Calculated properties

IrMn (P4/mmm), +1.5% biaxial strain in the (001) plane, other dimensions held
functional: r2SCAN
calculated bandgap energy: 0.00 eV

tetragonal SrCuAsF (P4/nmm)
functional: HSEsol
calculated bandgap energy: 0.00 eV

monoclinic NiAgCu6 (P2/m), external pressure of 2.5 GPa
functional: HSE06
calculated bandgap energy: 0.00 eV

monoclinic FeCo3Ni (P2_1/m), lattice fixed to that of FeCo3Pt
functional: HSE06
calculated bandgap energy: 0.00 eV